First-principles data

| Compound | System | Theory | Remark | Result |
|---|---|---|---|---|
| SiF2N(CH3)2 adsorbed on Si-terminated IrSi(011) (axes b < a < c) | - | rev-vdW-DF2 | this method missed its lab check | formation energy, gas references CH4, NH3, SiH4, HF and H2 -3.55 eV |
| amorphous In-Ga-Zn-O (In:Ga:Zn = 2:1:2) | O atom (bonded to 3 In and 1 Ga; to 2 In and 1 Ga without the defect; 3.31 Å from the defect) at an O vacancy holding two H (charge 0; as two H on metals; the missing O was bonded to 2 In, 1 Ga and 1 Zn; nearest metals Zn at 1.9 Å, In at 2.2 Å, Ga at 2.3 Å, In at 2.6 Å and Zn at 3.1 Å) | r²SCAN | such values missed their lab check; a learned potential made the glass; includes a lasting rearrangement of the glass | ¹⁷O quadrupolar coupling constant C_Q 4.54 MHz; EFG asymmetry parameter η 0.57 |